bare Ir(111) slab, surface Ir atom (bonded to 9 Ir, and to N of the adsorbate; 0.1 Å above the adsorbate-free surface's top heavy atom; one of 3 alike) beside the adsorbed product of the step Ti(NMe2)3* → Ti(NMe2)2* + NMe2* (earlier: Ti(NMe2)4 dissociates at its bond to NMe2), surface coverage 0.98 nm⁻² / r2SCAN on r2SCAN+rVV10 geometries (remark: the product may have lower forms) / initial-state Bader charge of Ir (no core hole): 0.12 e / Bader charge of Ir with the core hole (hole charge included): -0.04 e / full span of initial-state Ir 4f7/2 XPS shifts within the set of like atoms (highest − lowest): 0.40 eV